Within hybrid DFT (HSE06), LaPtAl (C2/m) (in the unit cell of LaNiAl) is found to have a calculated band gap of 0.0 eV. MgSiO3 post-perovskite (Cmcm) was studied in SCAN, where its calculated band gap equals 6.0 eV. As measured, MgSiO3 (enstatite, Pbca) has a band gap of 8.8 eV (300 K, normal-incidence specular reflectance). Ca$_{4}$AgGeN$_{2}$ (Amm2) was studied in hybrid DFT (HSE06), where its calculated band gap equals 0.0 eV. zircon-type GdVO$_{4}$ (+0.5% strain applied along the [110] axis) was studied in DFT-PBEsol, where its calculated band gap equals 2.9 eV.